Simulation summary

Q: What does DD-RSH-CAM give for W on Al's site in Al4Sb3As in P-43m (an ordered alloy)?
A: The d_NN(W–As) at q = 0 is 2.51 angstrom, the W displacement from the ideal lattice site, charge state 0 is 0.30 angstrom, the d_NN(W–As) at q = -1 is 2.53 angstrom and the W displacement from the ideal lattice site, charge state -1 is 0.25 angstrom.